Calculated properties

1. pristine Cu(111), reaction [C4H9S]* + Ru(EtCp)2 → EtCp* + [C4H9S]Ru(EtCp) (Ru(EtCp)2 = bis(ethylcyclopentadienyl)ruthenium) at a full inhibitor layer of butanethiol (bound by BuSH → C4H9S* + ½ H2; 6.1 per nm²), less one molecule per cell,, supercell area of 1.48 nm²: r2SCAN+rVV10 (remark: not checked against measurements; a higher saddle may lie on the way; an inhibitor lifts off the surface, over an unknown barrier; an unconfirmed saddle; includes a rearrangement of the surface; the top may be a constrained point on the way into the layer) energy of the transition state with respect to the separated reactants 2.20 eV, activation energy Ea referenced to the adsorbed state 2.97 eV
2. Mo self-diffusion along the coincidence interface of Mo(110) with Ru(0001), heterointerface cell of 15:16 surface cells at 24.7°, Ru lattice strained to fit by 3% and 0.9%: r²SCAN (remark: this method missed its lab check; an idealized interface; metastable, as the host can rebuild around the defect) formation energy of the Mo self-interstitial atom (SIA) 3.44 eV
3. the gas-phase ion-pair formation e⁻ + C2H3 → CH2⁺ + CH⁻ + e⁻, parent molecule: vinyl radical: B2GP-PLYP-D3(BJ)//ωB97X-D3(BJ) (remark: not checked against measurements) reaction threshold energy from thermochemistry at 0 K 16.07 eV
4. the aqueous equilibrium [AsCl(OH)2] ⇌ [AsOCl(OH)]⁻ + H⁺: DLPNO-CCSD(T)/CBS//B3LYP-D4 plus ωB97M-V/SMD solvation with no outer waters and a literature proton hydration energy (remark: the same calculation in ωB97M-V/SMD missed its lab check; the method's mean absolute error on like measurements is 4.4 log units) acid ionization constant (pK_a) at 25 °C 8.5
5. H interstitial defect in the vicinity of the monoclinic HfO₂(001)/a-SiO₂ interface, z = 1.6 Å into a-SiO₂ (z = 0 at interface 1), nearest bonded atoms 1 O at q = +1 and 1 Si at q = -1: HISS (remark: one site in one model; includes a wider rearrangement of the stack; the H stays a proton, with its electrons on the stack's own atoms; the same calculation in HSE06 missed its lab check) effective correlation energy U (negative for negative-U behavior), charge state 0 -2.35 eV
6. amorphous SiO₂ with 4.1 OH per 100 Å² of surface, reaction O-H* + HfCl4 → O-HfCl3* + HCl at a full inhibitor layer of trimethoxy(phenyl)silane (bound by SiPh(OMe)3 + H* → SiC8H11O2* + CH4O; 2.1 per nm²), in-plane cell area 1.45 nm², pressure of the gas 10 Pa: transition-state theory on rev-vdW-DF2//r2SCAN+rVV10 (remark: not checked against measurements; one patch of a glass that a learned potential made; the slab has a lower form; with estimated vibrations) Arrhenius parameter Ea for the rate constant from the adsorbed state at 250 °C 0.61 eV, log10(k/s⁻¹) from the adsorbed state at 250 °C 7.3, lg(k_rev/s⁻¹), T = 250 °C 10.5, log10 of the reactive sticking probability at 250 °C -1.3
7. a-InGaZnO₄, In atom (bonded to 5 O; 3.59 Å from the defect) at interstitial H (charge -1; as a hydroxyl; nearest metals Zn at 2.3 Å, Zn at 2.5 Å, Ga at 2.6 Å, Zn at 2.6 Å and Ga at 2.7 Å): r²SCAN (remark: such values missed their lab check, which had only other elements; a learned potential made the glass; metals trap two of the electrons, and in HSE06 such forms are almost never as stable as charge +1; the sign means little, as η is near 1) ¹¹⁵In nuclear quadrupole coupling constant (C_Q) -212 MHz, ηQ 0.99
8. IrAl (Pm3̄m), randomly located nitrogen interstitial defects (N_i), concentration of 6.1 per 100 lattice sites, initially placed at the site identified by a DFT search: LDA on PBEsol geometries (remark: the interstitials may not be on their most stable site; many interstitials left their starting site; a cell changed shape, which a film might not allow; not fully relaxed) DOS at EF 0.22 states/(eV atom)
9. V_O in a-In-Zn-O (In:Zn = 1:1), site-averaged: DD-PBE0 + transition-state theory with r2SCAN prefactors (remark: a learned potential made the glass; not checked against measurements; only 8 of 28 sites gave a value; in r2SCAN it would probably ionise first at most sites; a larger cell would probably lower r2SCAN's barrier at most sites) log10(rate/s⁻¹) at T = 100 °C, vacancy migration by the lowest-barrier single hop, charge 0 -12.9, log10(rate/s⁻¹) at T = 250 °C, vacancy migration by the lowest-barrier single hop, charge 0 -5.4, log10(rate/s⁻¹) at T = 400 °C, vacancy migration by the lowest-barrier single hop, charge 0 -1.2
10. amorphous InGaO_x (In/Ga = 1/1), In atom (with a share of the trapped electrons; neighbours O at 2.07, 2.21, 2.31 and 2.58 Å; nearest metal Ga at 2.70 Å; 2.06 Å from the defect) at an O vacancy holding one H (charge -1; as H on metal; the missing O was bonded to 4 In; nearest metals In at 2.1 Å, In at 2.3 Å, In at 2.3 Å, In at 2.6 Å and Ga at 3.1 Å): r2SCAN ΔSCF (remark: not checked against measurements; a learned potential made the glass; it may ionize in a larger cell; metals trap two of the electrons, and in HSE06 such forms are almost never as stable as charge +1; without the cell's charged background, about 0.2 eV higher per unit of positive charge) In 3d binding energy relative to the average for indium in the defect-free film -1.08 eV
11. NbC (Fm3̄m), interstitial H atom, lowest-energy site, H coordinated by 1 C, relative to gas-phase H₂: r²SCAN (remark: not checked against measurements; the defect's cell may have distorted, which slightly raises its energy) dissolution energy neglecting zero-point vibrations 1.90 eV, solution energy E_sol including zero-point energy 2.05 eV
12. NbB₂ (P6/mmm), Ru incorporated on the B sublattice: PBEsol on r2SCAN geometries (remark: not checked against measurements) defect formation energy of dissolved Ru, chemical potentials fixed by bulk Ru and bulk B 2.95 eV
13. HfZrO₄ (Pc), Ti incorporated on the Hf sublattice, polar orthorhombic phase, Hf and Zr in alternate (001) planes, charge -2, spin 1, about C1 symmetry, nucleus: Zr with 7 O at 2.05 to 2.34 Å, 3.38 Å from the atom with the most spin: r2SCAN on HSE06 geometries N↑ − N↓ in the atom's Voronoi cell 0.030 electrons
14. CH₃CH₂CHCH₂* dissociation to CH₃CHCHCH₂* + H* at the (110) surface of molybdenum: optB88-vdW//rev-vdW-DF2 (remark: the same calculation in rev-vdW-DF2 missed its lab check) barrier height from the adsorbed reactant to the transition state 0.42 eV, transition-state energy relative to the gas-phase reactant -1.35 eV
15. polar Pca2₁ phase of HfO₂ with 3.12 cat.% Ca and compensating vacancies on 1.56% of O sites, (111) epitaxial film, biaxial strain of +1%, alloy modelled by one Hf₃₁CaO₆₃ SQS, spatially uniform switching via a tetragonal structure: GGA-PBEsol (remark: not checked against measurements; the tetragonal structure is no minimum here, so the path may pass by others) ferroelectric switching barrier 56.8 meV per formula unit, energy difference between the reversed and initial states at fixed dopant positions 12.4 meV per formula unit, Ps = ΔP/2 along the c axis 47.8 μC/cm2
16. bixbyite In₂O₃ (Ia3̄), Cu incorporated on the In sublattice, charge -1, spin 1/2, on the In site with 6 O at a mean 2.19 Å, about C2 symmetry, nucleus: In with 6 O at 2.13 to 2.23 Å, 3.72 Å from the atom with the most spin, mean of 2 alike: r2SCAN on HSE06 geometries (remark: the isotropic part lacks core polarization) isotropic hyperfine coupling constant a_iso for ¹¹⁵In -6.56 MHz, anisotropic ¹¹⁵In hyperfine interaction constant b (A∥ = a + 2b) 1.31 MHz
17. the reaction Ru(EtCp)(dmpd)* → Ru(dmpd)* + (EtCp)* on Ru(0001) precovered with 5.0 O per nm², 1.59 nm² cell, dmpd: 2,4-dimethylpentadienyl: harmonic transition-state theory on r2SCAN+rVV10//rev-vdW-DF2 (remark: the same calculation in rev-vdW-DF2 missed its lab check on clean surfaces' barriers; the saddle is mainly another motion than the bond's breaking; may be too fast, as any rise to the separated fragments isn't counted) log10 of the forward rate coefficient in s⁻¹ at 200 °C -6.5, log10 of the forward rate coefficient in s⁻¹ at 300 °C -3.1, log10 of the forward rate coefficient in s⁻¹ at 400 °C -0.7, decadic logarithm of the reactive sticking coefficient at 300 °C in the absence of blocking by the layer -4.3
18. the gas-phase dissociative ionization e⁻ + Rh(O2CH)3 → Rh(O2CH)2 + O2CH⁺ (rearranged) + 2 e⁻: B2GP-PLYP-D3(BJ)//ωB97X-D3(BJ) (remark: not checked against measurements) reaction threshold energy from thermochemistry at 0 K 10.50 eV
19. freestanding (100)-oriented monoclinic HfO₂ (P21/c) thin film with a thickness of 6 cation layers, O → 2 Cl substitution, 1 per 27 Å² on each side: r2SCAN on r2SCAN+rVV10 geometries (remark: not checked against measurements) specific surface energy (mean of both faces, relative to the crystal and free HCl and H2O at 0 K) 1.2 J/m2, energy above the monoclinic bulk (space group P21/c), with HCl and H₂O referenced to the free molecules at 0 K 328.3 meV per cation, reaction energy relative to the bare film per O replaced by 2 Cl, consuming HCl and releasing H₂O (negative if favorable) -1.366 eV, magnitude of the vacuum potential step across the slab 0.00 eV
20. gas-phase dissociative electron attachment e⁻ + SbH2Et → SbHEt⁻ + H: ωB97M-V//ωB97X-D3(BJ) (remark: not checked against measurements) reaction threshold energy from thermochemistry at 0 K 1.67 eV
21. the gas-phase dissociation Nb(NtBu)Cl2⁺ → Nb(NtBu)Cl + Cl⁺: ωB97M-V//ωB97X-D3(BJ) (remark: not checked against measurements) 0 K dissociation energy 10.29 eV
22. gaseous SnBr4⁻, doublet, anion of: tin tetrabromide: ωB97X-D3(BJ) Sn Hirshfeld charge 0.29 e, minimum Hirshfeld atomic charge q(Br) -0.35 e, most positive Br net atomic charge by Hirshfeld partitioning -0.29 e, Hirshfeld atomic spin population of tin 0.32, minimum Hirshfeld spin population on any Br atom 0.10, highest Br Hirshfeld spin population 0.24
23. gaseous Nb(O)H, name: hydridooxoniobium: ωB97M-V//ωB97X-D3(BJ) energy change of the cation on relaxation from the neutral geometry -0.11 eV
24. gaseous Sc(C5Me5)2(CH2SiMe3) (CH2SiMe3 has SMILES C[Si](C)(C)[CH2-]), from the crystal with space group P21/c, 4 formula units per primitive cell: rev-vdW-DF2 permanent dipole moment 2.98 D, mean Sc-C bond length 2.488 angstrom
25. the (20-23)[1-210] symmetric tilt grain boundary in hcp Zr: r²SCAN (remark: this method missed its lab check) γGB 0.572 J/m2, Vxs/A 0.04 angstrom
26. an isolated pair of neutral S and Kr atoms, lowest electronic state found, classical scattering by the repulsive part of the potential, Kr striking S at rest, by laboratory energy: scalar-relativistic r2SCAN (remark: not checked against measurements) Sn at 361 eV 573 eV Å², Sn at 1084 eV 1010 eV Å², Sn at 3614 eV 1600 eV Å², Sn at 10841 eV 2270 eV Å²
27. MgCl₂(101̄4) slab, reaction Mg(DME)* + 2 Cl* → Mg vacancy + MgCl2(DME)(g) (DME = 1,2-dimethoxyethane) at a top Mg atom (originally bonded to 5 Cl), cell area 1.56 nm²: HSE06-D3(BJ)//r2SCAN+rVV10 (remark: not checked against measurements) E_des(etch product) 2.95 eV
28. H⁺ fragment ion production via e⁻ + CF₃CH₂CHF₂ → CHF₂CHCF₃ + H⁺ + 2e⁻ in the gas phase, parent molecule: 1,1,1,3,3-pentafluoropropane: B2GP-PLYP-D3(BJ)//ωB97X-D3(BJ) (remark: this method's mean absolute error is over its lab check's limit) reaction threshold energy from thermochemistry at 0 K 17.94 eV
29. AlN in the flat-layer P6_3/mmc-type hexagonal structure (planarity imposed), 16.7% of cation sites occupied by In, fully relaxed, single Al₄₀In₈N₄₈ SQS: LDA (remark: not checked against measurements) lattice constant a 3.340 angstrom, lattice constant c 4.292 angstrom
30. wurtzite-phase ZnO(0001) ALD starting surface with 5.6 bridging hydroxyls (OH) per nm², reaction O-ZnEt* + N2O → O-Zn(OEt)* + N2 (oxidant's insertion; following O-H* + ZnEt2 → O-ZnEt* + C2H6; the grafted Zn is bonded to one O and one OH of the surface), surface supercell of 1.08 nm²: r2SCAN+rVV10 (remark: a structure isn't fully relaxed; the polar slab has an unscreened field) d(Zn–O) at the TS (bond formed) 1.89 angstrom, d(C–O) at the TS (bond formed) 2.35 angstrom, transition-state interatomic distance of the Zn–C bond broken in the reaction 2.09 angstrom, transition-state interatomic distance of the O–N bond broken in the reaction 1.58 angstrom, lower bound on the imaginary frequency of the transition state 561 cm-1
31. F at an interstitial site in amorphous In-Ga-Zn oxide (In:Ga:Zn = 1:3:2 at. ratio), fluoride site in the -1 state, cation–F distances 2.07 Å (Zn), 2.09 Å (Ga), 2.24 Å (Zn), EF at the CB edge, vs. ½F₂: DD-PBE0 (remark: a learned potential made the glass; not checked against measurements; one site in one model) formation energy in charge state -1 -4.10 eV
32. reaction Rh(C2H4)2(acac)* + O* → Rh(CH3C(O)CHC(CH2)O)(C2H4)2* + OH* on Rh(111), acac: acetylacetonate: RPBE//rev-vdW-DF2 activation energy Ea (reference: reactants adsorbed separately) 1.05 eV